Task: estimate the rev-vdW-DF2 result for gaseous Mg4(OiPr)4(Me)4 in the saturated vapor over solid Mg4(OiPr)4(Me)4 (P2/c molecular crystal with 2 formula units in the primitive unit cell) (remark: this method missed its lab check on differences between like compounds; melting and decomposition are ignored; this method overstates metal-organics' vapor pressures, on average over tenfold; this functional's sublimation energies depend on the pseudopotentials).
Answer: mole fraction at T(P_vap = 1 Torr) 1

Q: What does PBE0-D4//rev-vdW-DF2 give for gaseous ZnC19H37N3 in the saturated vapor over solid Zn2(C17H32N3)2(Et)2 (C17H32N3 has SMILES CCN(CC)C(=NC1CCCCC1)[N-]C1CCCCC1) (molecular crystal, space group P-1) (remark: the same calculation in rev-vdW-DF2 missed its lab check on differences between like compounds; melting and decomposition are ignored; this method overstates metal-organics' vapor pressures, on average over tenfold; a very soft mode may overstate the entropy and pressure)?
A: The mole fraction at T(P_vap = 1 Torr) is 0.98.